Calculated properties

Cl6CsPbTl (P312), +1% biaxial strain in the (11-20) plane | DFT (PBEsol) | ΔE vs. the undeformed cell 0.235 meV per atom | half-trace of the in-plane stress tensor (compression negative) 0.103 GPa
NbO5V (Ama2) | SevenNet-0 (machine-learned potential) | frequency of the highest optical mode at Γ in the computed cell 970.2 1/cm | E_mix (ref. V2O5 and Nb2O5, both Cc) -26.14 meV per atom
MoNbSe3Te (P3m1), -1% biaxial strain in the (0001) plane | rVV10 (remark: without LO-TO splitting) | highest Γ-point phonon frequency 291 1/cm
Cd3HgS2Se2 (P3m1) | hybrid DFT (HSE06) | calculated direct band gap 0.977 eV